First-principles data

PBE run on monoclinic TaNbO₅ (Pm, #6), neutral interstitial Li, 28-atom supercell, elemental reference states finished: defect formation energy = -1.73 eV
revPBE+SOC run on Pt2Si3 (P63/mmc), (0001) surface, 12.1 Å film finished: N(E) within ~0.2 eV of E_F = 0.311 states/eV per atom
WC run on rhombohedral RbCd₄As₃ (R3̄m, #166) finished: N(E) within ~0.4 eV of E_F = 0.072 states/eV per atom
PBE run on ferroelectric LiTaO₃, (112̄0) surface, d_slab = 10.3 Å finished: valence band maximum below the vacuum level = 6.81 eV
PBE run on orthorhombic In₂AlAs₂Sb (Imm2, #44), (100) surface, d_slab = 4.4 Å finished: ⟨d_NN⟩ = 2.569 angstrom, z_max − z_min of the slab's atomic positions = 3.029 angstrom, minimum nearest-neighbour distance = 2.422 angstrom
rev-vdW-DF2 run on 1T-PtSe₂, Cl on the Se site, 1 of 18 replaced finished: N(E) within ~0.4 eV of E_F = 0.298 states/eV per atom
PBEsol run on orthorhombic TiWGe₂Si₂ (F222, #22) finished: theoretical band-gap energy = 0.00 eV
PET-MAD-S 1.6 (machine-learned potential) run on rock-salt MgSe (Fm-3m), (110) surface, 5.8 Å film finished: surface energy = 1.00 J/m^2
PBE run on Cs2NaInCl6 (Fm-3m), (110) surface, 14.8 Å film finished: valence band maximum below the vacuum level = 6.83 eV
PBE run on trigonal MgZnSe₂ (P3m1, #156), (112̄0) surface, d_slab = 6.2 Å finished: conduction band minimum below the vacuum level = 3.51 eV
PBE run on monoclinic In₂AlPAs₂ (Cm, #8) finished: V/N = 26.5 Å³ per atom
r²SCAN+rVV10 run on Hf3ZrO8 (I-42m), neutral Hf vacancy (site 2 of 2), 24-atom cell, from the pure elements (remark: doubtful: it includes the strain energy of another functional's geometry) finished: defect formation energy = 18.98 eV
LDA run on SnSi7 (P-43m), neutral Sn vacancy, 64-atom cell finished: theoretical HOMO-LUMO energy gap ΔE_HL = 0.000 eV
PBEsol run on t-HfO₂, neutral vacant O site, supercell size: 48 atoms finished: maximum host-atom displacement Δr_max = 0.251 angstrom
PBEsol run on tetragonal NaLiCl₂ (P4/mmm, #123) (remark: without LO-TO splitting) finished: ω_max(Γ) = 248 1/cm
r²SCAN+SOC run on orthorhombic AuCuSb (Pmm2, #25) (remark: doubtful: it includes the strain energy of another functional's geometry) finished: enthalpy of formation = 0.07 eV atom⁻¹